DFT results

ordered Hf$_{0.5}$Zr$_{0.5}$O$_2$ (space group Pc), Rh$_{Hf}$, polar orthorhombic phase, alternating Hf/Zr (001) layers, charge state 0, S = 1/2, approximately C1 symmetry | PBEsol on HSE06 geometries | integrated spin density summed over all Hf sites: 0.00 electrons | integrated spin density summed over all O sites: 0.37 electrons | integrated spin density summed over all Rh sites: 0.61 electrons | integrated spin density summed over all Zr sites: 0.02 electrons
monoclinic hafnium oxide, nearest-neighbor N$_{i}$–Sn$_{Hf}$ pair, spin-1/2 center with charge +2 and roughly C1 symmetry | r2SCAN on HSE06 geometries | integrated spin density summed over all Hf sites: 0.01 electrons | integrated spin density summed over all N sites: 0.65 electrons | integrated spin density summed over all O sites: 0.33 electrons | integrated spin density summed over all Sn sites: 0.01 electrons
A-lanthanum oxide, nearest-neighbor Sr$_{La}$–Hf$_{La}$ pair, spin-1/2 center with charge +1 and roughly C1 symmetry | DD-PBE0 on HSE06 geometries (remark: a lower, rearranged state exists) | integrated spin density summed over all Hf sites: -0.01 electrons | integrated spin density summed over all La sites: -0.01 electrons | integrated spin density summed over all O sites: 1.02 electrons | integrated spin density summed over all Sr sites: 0.00 electrons